Simulation summary

Crystal & Symmetry & Case & Theory & Magnetic moment per atom [μB/atom] & measured \\
\hline
Bi$_2$RuFeO$_6$ & R3 & -2% biaxial strain parallel to (0001) & GGA-PBEsol & 0.39 & - \\
VTaSe4 & Cmmm & - & GGA-PBE & 0.29 & - \\
SnCoO$_2$ & Pmmm & - & RPBE & 0.00 & - \\
FePd6Au & P4/mmm & - & GGA-PBE & 0.63 & - \\
Fe$_2$Co$_3$Ni$_3$ & P$\bar{4}$m2 & - & RPBE & 1.52 & - \\
Ti$_3$VO$_8$ & Cmmm & +1.2% biaxial strain parallel to (001) & GGA-PBEsol & 0.08 & - \\
Gd$_2$AgC$_{10}$ & Cmmm & - & PBE+U & 0.00 & - \\
TaWCo & P3m1 & - & r²SCAN & 0.48 & - \\
FeCoNi$_2$ & Pmma & keeping the FePtNi$_2$ lattice & revPBE & 1.50 & - \\
RuCo$_3$GeSi$_3$ & R3 & - & DFT-LDA & 0.08 & - \\
half-Heusler IrMnSb & - & +0.75% biaxial strain parallel to (111) & GGA-PBE & 1.08 & unstrained IrMnSb (C1_b half-Heusler, F-43m): saturation moment per atom = 1.27 μB \\
BaLaFeTiO$_6$ & F$\bar{4}$3m & - & GGA-PBEsol & 0.10 & - \\